formula & space group & method & formation energy from the elements [eV per atom] \\
\hline
Ra2Pt2Ag & Immm, orthorhombic & PBEsol & -0.47 \\